First-principles data

PbSb2O6-type SrSb2O6 [P-31m] / r2SCAN meta-GGA / density: 5.42 g/cm³ / energy above competing phases: -104 meV/atom / cohesive energy: 4.74 eV/atom
Hf4CoN2 [Cmcm, #63] / r2SCAN meta-GGA / density: 13.20 g/cm³ / energy above competing phases: -3 meV/atom / cohesive energy: 6.95 eV/atom / states at Fermi level: 0.37 per eV per atom
ullmannite-type PdSbS [P213, #198] / r2SCAN meta-GGA / density: 7.10 g/cm³ / energy above competing phases: -45 meV/atom / cohesive energy: 3.63 eV/atom / states at Fermi level: 0.35 per eV per atom
RbNdTe4 [P4/nbm, #125] / r2SCAN meta-GGA / density: 5.49 g/cm³ / energy above competing phases: -3 meV/atom
sulvanite-type copper tantalum selenide / r2SCAN meta-GGA / density: 6.27 g/cm³ / energy above competing phases: -90 meV/atom / cohesive energy: 4.32 eV/atom
Cu2MgSiSe2S2 [Pmn21, #31] / r2SCAN meta-GGA / density: 4.12 g/cm³ / energy above competing phases: 27 meV/atom / cohesive energy: 3.88 eV/atom
InSiSe3 [R-3] / vdW-DF-cx / density: 5.13 g/cm³ / energy above competing phases: -50 meV/atom
MnGe2Se4 [Pnma] / r2SCAN meta-GGA / density: 4.80 g/cm³ / energy above competing phases: 39 meV/atom / cohesive energy: 3.45 eV/atom
SrPbO2 [P21/c, #14] / r2SCAN meta-GGA / density: 7.60 g/cm³ / energy above competing phases: 26 meV/atom / cohesive energy: 4.66 eV/atom
HgInAsSe [R3m, #160] / r2SCAN+rVV10 / density: 6.83 g/cm³ / energy above competing phases: 24 meV/atom / cohesive energy: 2.61 eV/atom / states at Fermi level: 0.00 per eV per atom
AgV3O8 [P21/m, #11] / r2SCAN+D4 / density: 4.40 g/cm³ / energy above competing phases: -6 meV/atom
Sn3Te4 [Cmmm] / r2SCAN meta-GGA / density: 6.13 g/cm³ / energy above competing phases: 28 meV/atom / cohesive energy: 2.90 eV/atom / states at Fermi level: 0.44 per eV per atom
Al2VO5 [Cmcm, #63] / r2SCAN meta-GGA / density: 3.83 g/cm³ / energy above competing phases: 46 meV/atom / cohesive energy: 6.26 eV/atom
Mg2Pd3In3 [P63/mcm] / MS2 / density: 8.11 g/cm³ / states at Fermi level: 0.22 per eV per atom
In3AsS3 [Cm, #8] / r2SCAN+rVV10 / density: 4.47 g/cm³ / energy above competing phases: 73 meV/atom / cohesive energy: 3.47 eV/atom
Zr2Nb2C3 [R-3m, #166] / r2SCAN+rVV10 / density: 7.12 g/cm³ / energy above competing phases: 16 meV/atom / cohesive energy: 7.79 eV/atom / states at Fermi level: 0.24 per eV per atom
RbAu3Al4 [P4/mmm, #123] / r2SCAN meta-GGA / density: 7.27 g/cm³ / energy above competing phases: 105 meV/atom / cohesive energy: 3.52 eV/atom / states at Fermi level: 0.37 per eV per atom
SrSnSiO5 [C2/c, #15] / r2SCAN meta-GGA / density: 5.05 g/cm³ / cohesive energy: 5.73 eV/atom
Hf2GaN [P63/mmc, #194] / r2SCAN meta-GGA / density: 11.92 g/cm³ / energy above competing phases: 47 meV/atom / states at Fermi level: 0.29 per eV per atom
RbAl(SeO4)2 [P-3m1, #164] / r2SCAN+rVV10 / density: 3.59 g/cm³ / energy above competing phases: 70 meV/atom / cohesive energy: 4.21 eV/atom
Sm2InGe2 [P4/mbm] / r2SCAN meta-GGA / density: 7.81 g/cm³ / energy above competing phases: -17 meV/atom / states at Fermi level: 0.42 per eV per atom
InAsTe3 [R3m, #160] / r2SCAN meta-GGA / density: 5.61 g/cm³ / energy above competing phases: 61 meV/atom / cohesive energy: 2.58 eV/atom
dihafnium nitride [Pnnm, #58] / r2SCAN meta-GGA / density: 13.41 g/cm³ / energy above competing phases: 5 meV/atom / cohesive energy: 7.19 eV/atom / states at Fermi level: 0.38 per eV per atom
ErNiAl4 [Cmcm, #63] / r2SCAN meta-GGA / density: 5.52 g/cm³ / energy above competing phases: 0 meV/atom / states at Fermi level: 0.31 per eV per atom